Simulation summary

At the r²SCAN on r²SCAN+rVV10 geometries level, an In atom (in C2H6In; bonded to 2 C, and to 2 O of the surface) of reacted InMe3 (split into C2H6In (on O) and CH3 (on Ge)) on Ge(100)(2×1) with 0.5 ML OH and 0.5 ML H paired on each dimer, with OH confined to one side of the row (adsorption density 0.78 nm⁻²) (remark: other products may be lower) shows a ground-state Bader charge of In of 1.39 e, an In Bader charge (core-hole state, incl. hole charge) of 1.79 e and an extra electrons in the adsorbate's Bader volumes with the core hole relative to the ground state (overestimate of charge transfer) of 0.25.

According to ωB97M-V/SMD//B3LYP-D4, the aqueous oxidation of the Si-Si bond of SiH(OH)2-SiH3 (a cluster model of silicon) by H2O2 with F⁻ (3 further explicit waters, etchant at 1 mol/L, its parts already together, multistep oxidation) (remark: this method missed its lab check) has a Gibbs free energy of activation ΔG‡ at 25 °C for the greatest climb from the reactants or any previously reached minimum of 63.0 kJ/mol and a base-10 logarithm of the per-bond Eyring rate in s⁻¹ at 25 °C and a pre-associated etchant concentration of 1 mol L⁻¹ of 1.8.

At the r²SCAN level, Rh-substituting Sn at the [001] symmetric tilt Σ5 (310) grain boundary in CsCl-type RhAl (replacing the least crowded rhodium atom, one solute atom for every 0.84 nm²) (remark: not checked against measurements) shows a solute segregation energy, referenced to a substitutional site in bulk RhAl (negative values favour segregation) of -2.64 eV.

According to r²SCAN, an isolated 1.1 nm thick (100) slab of TaN (space group Fm-3m) (number of atomic layers: 5, T: 300 K, transport axis: [001]) (remark: not checked against measurements) has a width-normalised Sharvin conductance GSh/W of 14.5 G₀/nm, a ballistic conductance normalised to cross-sectional area of 1.02 ×10¹⁵ S/m², a ratio of ballistic conductance per cross-sectional area to that of the bulk of 0.688 and a relative conductivity σ/σ_bulk (constant-τ approximation, same τ for both) of 0.489.

At the r²SCAN level, a copper–hydrogen defect pair (Cu_{Zn}–H_{i}) in ZnO (M_tot = 1 μ_B at q = +1, M_tot = 0 μ_B at q = 0) shows a ΔQ (+1/0) of 3.19 amu^½ Å and a largest atom displacement on changing charge state, +1/0 of 0.33 angstrom.

According to r²SCAN, vacancy-mediated migration of iridium in Nb (space group Im-3m) (replacing niobium, with a niobium-site vacancy as its partner) (remark: this method missed its lab check on differences between solutes) has an intrinsic diffusion activation energy (equilibrium vacancies) of 4.52 eV and a diffusion activation energy at constant vacancy concentration of 1.73 eV.

According to r²SCAN, vacancy-mediated migration of yttrium in WSi2 (space group I4/mmm) (replacing tungsten, with a tungsten-site vacancy as its partner) has an yttrium Bader net charge in the minimum-energy state of 1.32 e, a magnetic moment of Y in the lowest-energy state of 0 Bohr magnetons, a ΔV_rel (ground state) of 10.4 Å^3, a nearest yttrium-silicon separation in the lowest-energy state of 2.69 angstrom and a nearest yttrium-tungsten separation in the lowest-energy state of 3.17 angstrom.

At the RPBE//r²SCAN+rVV10 level, the etch step *RuO2Cl + *Cl → RuO2Cl2(g) (the Ru is an adatom, and takes Cl from the terrace) on Ru(10-10) with a terrace Cl density of 1.1 per nm² (0.92 nm² slab cell) (remark: not checked against measurements; its electronic state is in doubt; r2SCAN+rVV10's magnetism here may be an artefact) shows a ΔE_rxn (to separated products) of 5.73 eV, a surface reaction energy before product desorption of 0.52 eV, a product desorption energy of 5.22 eV, a reaction energy to the adsorbed product in its most stable configuration found of 0.51 eV and an energy cost of releasing the gaseous product from its lowest adsorbed form found of 5.23 eV.

According to r²SCAN+rVV10, the band of the O-H stretch of OH bonded to La and Si (one mode per cell) at the reacting site before the step La-O-H* + HfCl4 → La-O-HfCl3* + HCl (earlier: LaCp3 binds at O-H and loses Cp as CpH, then H2O replaces the grafted group's Cp with OH, releasing CpH (twice)) on α-cristobalite SiO2(101) surface with 4.9 single silanol groups per nm² (1.6 nm² per periodic cell) (remark: such values missed their lab check in r2SCAN+rVV10; other bonds also changed, which the equation doesn't show) has a harmonic normal-mode frequency of 3770 1/cm, a Morse estimate of the anharmonic vibrational wave number of 3581 1/cm and a ν̃_harm with H replaced by ²H of 2746 1/cm.

According to r²SCAN, an aluminum-for-hafnium substitution in HfO2 (space group Pca21) (M_tot = 2 μ_B at q = +1, M_tot = 1 μ_B at q = 0) (remark: the same atoms are lower as another defect; one charge would lose its carrier to a band; such values missed their lab check) has an effective phonon energy at charge +1, +1/0 configuration coordinate of 21 meV, a reorganisation energy λ for q = 0, starting at the q = +1 equilibrium geometry of 0.96 eV, a mean number of phonons emitted (Huang–Rhys factor) on relaxing in charge state 0 from the charge +1 geometry of 25, an effective phonon energy at charge 0, +1/0 configuration coordinate of 31 meV and a free-to-bound emission linewidth at 0 K (electron capture in charge state +1) of 0.53 eV.

According to HSE06 on r²SCAN+rVV10 geometries, polar o-HfO2 co-doped on the cation sublattice with La (6.25%) and Nb (6.25%) ((001) thin film, in-plane biaxial strain 0%, one Hf28La2Nb2O64 quasirandom supercell, homogeneous ferroelectric switching along the polar/spacer layer-exchange path) has a theoretical energy band gap (at the transition state) of 4.81 eV.

According to transition-state theory with Eckart tunneling on PBE0-D3(BJ)//ωB97X-D3(BJ), the gas-phase protolysis Co(EtCp)2 + N2H4 → Co(NH2NH)(EtCp) + EtCpH (EtCpH: 1-ethylcyclopentadiene) (remark: the same calculation in ωB97M-V missed its lab check on rates) has a decadic logarithm of the reaction rate constant in cm³ per molecule per second at 100 °C in the high-pressure limit of -30.2, a decadic logarithm of the reaction rate constant in cm³ per molecule per second at 200 °C in the high-pressure limit of -26.9, a decadic logarithm of the reaction rate constant in cm³ per molecule per second at 300 °C in the high-pressure limit of -24.8 and a decadic logarithm of the reaction rate constant in cm³ per molecule per second at 400 °C in the high-pressure limit of -23.2.

At the r²SCAN+rVV10 level, one zinc atom adsorbed on a 1T-phase SnS2 monolayer (remark: this method missed its lab check on barriers; may depend on the cell and k-mesh) shows an Ea for hopping along the fast-diffusion direction of 1.060 eV.

According to r²SCAN+rVV10, AlN in the sodium chloride structure with Ti occupying 2.08% of the cation positions and C occupying 2.08% of the anion positions (fully relaxed, single Al47TiCN47 SQS) (remark: the same calculation in HSE06 missed its lab check) has a theoretical energy band gap (counting any defect levels) of 2.57 eV.

At the r²SCAN level, an O atom (bonded to 4 Zn at 1.90 to 2.03 Å) in amorphous Ga-Zn-O with Ga:Zn = 1:2 (no defects, quench #4) (remark: such values missed their lab check; a learned potential made the glass; the sign means little, as η is near 1) shows a ¹⁷O quadrupolar coupling constant C_Q of -2.21 MHz and an EFG asymmetry parameter η of 0.90.

According to r²SCAN+rVV10 with HSE06 band edges, a copper-for-cadmium substitution in ordered Mg0.75Cd0.25Te (space group P-43m) (alloy with ordered site occupancies) (remark: this method missed its lab check) has a maximum stable charge state, q_max of 1 e and a lowest stable charge state q of -1 e.

According to r²SCAN + T-matrix and Boltzmann transport, a ruthenium-for-aluminum substitution in zincblende AlP (charge state +1, free-carrier scattering neglected, defect concentration 1 × 10²⁰ cm⁻³) (remark: this method missed its lab check on dopants that give free carriers; the defect's scattering is probably a little low) has an average defect scattering rate of 1 THz phonons from the force-constant difference alone of 0.0056 ns⁻¹, an average defect scattering rate of 1.5 THz phonons from the force-constant difference alone of 0.034 ns⁻¹, an average defect scattering rate of 2 THz phonons from the force-constant difference alone of 0.19 ns⁻¹, an average defect scattering rate of 3 THz phonons from the force-constant difference alone of 3.4 ns⁻¹, an average defect scattering rate of 4 THz phonons from the force-constant difference alone of 15 ns⁻¹ and an average defect scattering rate of 6 THz phonons from the force-constant difference alone of 27 ns⁻¹.

According to rev-vdW-DF2 on r²SCAN+rVV10 geometries, the reaction Al-O + HBr → Al-Br + H-O of one molecule with one Al-O bond in amorphous Al2SiO5 (at one 1.92 Å bond picked for a low transition state and for a low product, with the attacked Al bonded to 5 O, and the leaving O to 3 Al at angles of 124° and 127° to the bond) (remark: barely checked against measurements; a learned potential made the glass; probably about 0.2 eV too low, to judge by coupled cluster on molecules; the search is unsure in glasses with a metal) has an ETS (vs. free gas + empty glass) of -0.11 eV and an activation barrier ΔE‡ referenced to the molecule's most stable precursor state at the bond of 0.42 eV.

At the HSE06 level, substitutional N on an O site with added H near the amorphous Al2O3/amorphous InGaZnO4 interface (at a depth of 2.7 Å in amorphous InGaZnO4 from interface 2) (remark: one site in one model; the defect moves or rebonds away from this site; an unsure charge correction; the passivant doesn't stay bonded at the defect; a nearby site is lower; a lower state of another sort isn't counted; includes a wider rearrangement of the stack; not checked against measurements) shows a H binding energy at fixed charge state q = +5 (free-atom reference, positive = bound) of 3.21 eV, a detachment energy of hydrogen as a free atom when the Fermi level lies at the valence band edge of amorphous InGaZnO4 of 4.93 eV and an energy required to remove the H atom to a free atom, with the Fermi level at midgap of amorphous InGaZnO4 of 3.62 eV.

At the rev-vdW-DF2 level, the band of the antisymmetric stretch of H bonded to Mo and Si (mixed with the symmetric stretch of H bonded to Mo and Si; one mode per cell) at the reacting site after the step SiH2Cl* → SiH2* + Cl* (earlier: SiH2Cl2 dissociates at its bond to Cl) on bare Mo(110) (1.1 nm² cell) (remark: not checked against measurements; the product may have lower forms) shows an infrared intensity per cell for polarization perpendicular to the surface of 0.6 km/mol.

At the TASK on r²SCAN geometries level, SiGe (F-43m) with Cd on 6.25% of the Si sites (1.5×10²¹ cm⁻³) (ordered alloy, periodic array of neutral dopants, at the undoped r2SCAN lattice, no spin-orbit coupling) (remark: the same calculation in HSE06 missed its lab check) shows a rigid-band optical mass of the undoped host at the same hole density of 0.364 mₑ and an unscreened intraband plasma energy ħω_p of the dopant-free host with the Fermi level rigidly shifted to the same hole density of 3.33 eV.

According to B2GP-PLYP-D3(BJ)//ωB97X-D3(BJ), gaseous P(NH2)(OtBu)2 (name: aminobis(tert-butoxy)phosphine) (remark: not checked against measurements) has a vertical ionisation energy (VIE) of 8.27 eV and an adiabatic ionisation potential (AIP) of 7.19 eV.

According to RPBE on r²SCAN geometries, germanium interstitial in amorphous Ta50N32O18 (inserted into the largest voids, then relaxed, average over sites) (remark: the same calculation in r2SCAN missed its lab check; a learned potential made the glass; single hops understate the barrier to diffusion) has a lowest barrier for a single hop of 1.77 eV and a transition-state solution energy for the easiest hop, relative to bulk germanium of 2.85 eV.

At the collision-limit rate theory on PW6B95-D3(BJ)//ωB97X-D3(BJ) level, the gas-phase ligand exchange HfHF3 + BH3 → HfH2F2 + BH2F (remark: not checked against measurements; no saddle was found, and the real rate may be far lower; the pair may be trapped as a complex) shows a log10 of the upper-bound bimolecular rate constant in cm³/(molecule·s) at 100 °C (high-pressure limit) of -19.4, a log10 of the upper-bound bimolecular rate constant in cm³/(molecule·s) at 200 °C (high-pressure limit) of -17.1, a log10 of the upper-bound bimolecular rate constant in cm³/(molecule·s) at 300 °C (high-pressure limit) of -15.6 and a log10 of the upper-bound bimolecular rate constant in cm³/(molecule·s) at 400 °C (high-pressure limit) of -14.5.

According to r²SCAN, grain boundary diffusion of Cu along the Σ3(112)[1-10] symmetric tilt boundary of fcc Ir (remark: this method missed its lab check; may depend on the cell's width) has a barrier to copper migration by an interstitial or interstitialcy mechanism along [11-1] of 2.52 eV.

According to HISS, interstitial H in amorphous In2O3 (in cells of 150 atoms) (mean over samples) (remark: a learned potential made the glass; the activation energy is too high, to judge by measurements on In-Ga-Zn oxides) has a long-range Em from the lowest-energy site in the +1 charge state of 1.40 eV.

At the DD-PBE0 on r²SCAN geometries level, silver interstitial in amorphous Al3O3N (averaged over the lowest-energy site in each cell) (remark: not checked against measurements; a learned potential made the glass) shows a (+1/-1) charge transition level above the VBM of 4.34 eV.

At the harmonic transition-state theory on r²SCAN+rVV10//rev-vdW-DF2 level, SiH2Br2(a) → SiHBr2(a) + H(a) on the Si-terminated (110) face of Mo5Si3 (remark: the same calculation in rev-vdW-DF2 missed its lab check on barriers; it probably has a faster way to split; no saddle was found on the path) shows a base-10 logarithm of the forward reaction rate constant in s⁻¹ at 200 °C of 13.0, a base-10 logarithm of the forward reaction rate constant in s⁻¹ at 300 °C of 13.0, a base-10 logarithm of the forward reaction rate constant in s⁻¹ at 400 °C of 13.1, a log₁₀(k_−1/s⁻¹), reverse step, per site with θ = 1 for each reacting adsorbate, T = 300 °C of 6.4 and a log10 of the reactive sticking coefficient at 300 °C of 0.0.

According to PBEsol on r²SCAN geometries, vacancy-mediated migration of cobalt in ScAl (space group Pm-3m) (replacing scandium, with a scandium-site vacancy as its partner) has a transition-state cobalt magnetic moment of 0.17 Bohr magnetons.

At the RPBE ΔSCF on r²SCAN+rVV10 geometries level, a Zn atom (bonded to 2 C, and to 2 Ni and Si of the surface) of intact adsorbed ZnEt2 on clean (010)-oriented NiSi surface (Pnma convention, b shorter than a and c) (adsorption density 0.44 nm⁻²) (remark: its lab check passed, but had no case like this; the thin slab distorts; the surface is metastable, as it has a lower form; its calibration, in a metal, may not carry over; at best metastable, as a reacted form is lower) shows a Zn 2p3/2 BE (vs. EF, one-point calibration to experiment) of 1021.39 eV.

At the PBE0-D3(BJ) on r²SCAN+rVV10 geometries level, the reaction Si-CH3 + CH3OH → Si-OCH3 + CH4 of one molecule with one Si-CH3 bond in hydrogenated amorphous silicon carbide (SiC:H) with 42% H (modelled as Si40C44H60) (at one 1.89 Å bond picked as typical, with the attacked Si bonded to 4 C, and the leaving C to 3 H and 1 Si at angles of 111°, 111° and 112° to the bond) (remark: the same calculation in r2SCAN+rVV10 missed its lab check on reaction energies; the glass is a bond-switching model) shows a reaction energy ΔE (from the isolated molecule and bare glass, byproduct released as gas, negative if favorable) of -1.07 eV.

At the PBEsol level, graphene with an adsorbed Re_3 cluster (most stable configuration found, no reaction with the surface) (remark: the same calculation in r2SCAN+rVV10 missed its lab check) shows an energy gain per atom on clustering of isolated adatoms (positive if clustering is favourable) of 3.26 eV and an energy required to detach a single atom from the cluster onto the bare surface as an isolated adatom of 4.60 eV.